According to MVS, C18H12N4 (space group P-1) (remark: doubtful) has a hole mass (harmonic mean over directions) of 0.967 m_e.